Calculated properties

Y-In-Al compound Y<sub>6</sub>InAl<sub>5</sub> (space group #71)
functional: DFT (r2SCAN)
number of electrons in occupied 3p states per Al atom: 2.2
E<sub>F</sub>-referenced center of mass of the occupied Al 3p partial DOS: -2.26 eV

Tl<sub>2</sub>Ni(SeO<sub>3</sub>)<sub>2</sub> (space group #12)
functional: r2SCAN+U+rVV10
m<sub>e</sub>* (DOS): 14 m0
effective density of states at the conduction band edge at room temperature: 1.3e+21 cm^-3
E(next same-spin CB) − E(lowest CB): 1.19 eV
hole effective mass m<sub>p</sub>*: 3.3 m0
hole DOS mass m<sub>dh</sub>: 4.5 m0
VB effective density of states at room temperature: 2.4e+20 cm^-3

C<sub>14</sub>H<sub>14</sub>O<sub>2</sub>Se (space group #2)
functional: r2SCAN+rVV10
hull distance: 218 meV per atom
cohesive energy: 4.90 eV atom⁻¹
mass density: 1.59 g/cm3

sodium gallium neptunium oxide (NaGaNpO<sub>5</sub>) (space group #15)
functional: r2SCAN+U
enthalpy of formation: -2.5 eV atom⁻¹

Sc-Mg-In compound Sc<sub>4</sub>Mg<sub>3</sub>In<sub>2</sub> (space group #164)
functional: DFT (r2SCAN)
average interband ε₂ between 800 and 2500 nm: 40

TaRh5Ga4 (space group P4/mmm)
functional: DFT (r2SCAN)
Fermi-level density of states g(E<sub>F</sub>) in the presence of SOC: 0.33 per eV per atom

BiIn2CrS6 (space group P21/m)
functional: r2SCAN+rVV10
magnitude of the Cr quadrupole coupling constant: 17.9 MHz
highest nuclear quadrupole resonance frequency of chromium: 8.96 MHz

Rh4ZnSi2 (space group P4/mmm)
functional: DFT (r2SCAN)
incompressibility: 229 GPa